First-principles data

compound	symmetry	case	method	remark	result
manganese silicon nitride	Pna21	indium-on-silicon substitution, 1 in every 8 substituted	DFT (PBEsol)	doubtful	net magnetic moment of the simulation cell (spin only) 0.178 Bohr magnetons; highest spin magnetic moment among all atomic sites 3.395 Bohr magnetons
Mo3InTe3	P63/m	(0001) surface, 9.2 Å film	DFT (PBE)	-	E_surf 0.75 J/m2
Mo2S3Se	P-1	In substituting for Mo (next to 4 S and 2 Se), 1 in 8	DFT (PBEsol)	doubtful: it includes the strain energy of another functional's geometry	energy of substitution 5.39 eV
L12 Au3Pt	-	-	EAM (force field)	-	Voigt–Reuss–Hill shear modulus 9.81 GPa; Young's modulus (Voigt–Reuss–Hill average) 28.76 GPa; ΔE_mix vs. Fm-3m Au and Fm-3m Pt 24.44 meV per atom; ν_VRH 0.466; polycrystalline longitudinal sound velocity 2.857 km s⁻¹; polycrystalline shear wave velocity 0.720 km s⁻¹
Ni3IrTi4Si4	Pm	neutral nickel monovacancy (site 1 of 3), 24-atom host supercell	r2SCAN meta-GGA	-	mean density of states in a window of roughly ±0.4 eV centred on EF 0.631 states/eV per atom
In2TeSe	Cm	-	PBE+D3(BJ)	-	lattice parameter a 21.60 Å; b-axis lattice constant 4.169 Å; unit-cell parameter c 8.834 Å; density ρ 5.659 g/cm^3; mean NN distance 2.721 Å; ∠(a, c) of the conventional cell 105.2 deg
MoVN2	P3m1	-	DFT-LDA	doubtful: it includes the strain energy of another functional's geometry	heat of formation -1.23 eV/atom
ReSSe	P-3m1	2D sheet, 2L	optB88-vdW	-	work function φ 4.45 eV
Li2CaSiO4	I-42m	(100) surface, 7.5 Å film	r2SCAN meta-GGA	-	E_surf 1.22 J/m2
chalcopyrite silver thiogallate(110) slab	-	6.0 Å thin film	r2SCAN meta-GGA	-	mean NN distance 2.283 Å; film thickness t from the outermost nuclear positions 4.864 Å; shortest interatomic contact 2.161 Å
Sn3SiO8	C2	-	DFT (PBE)	-	average distance from Sn to its 4 nearest neighbors 1.974 Å
PtTiZr2Si4	Pm	neutral zirconium monovacancy (14-fold site), 32-atom host supercell	DFT (PBE)	doubtful: the average over energy may be far from the value at the Fermi level itself, and can even change the other way	mean density of states in a window of roughly ±0.4 eV centred on EF 0.536 states/eV per atom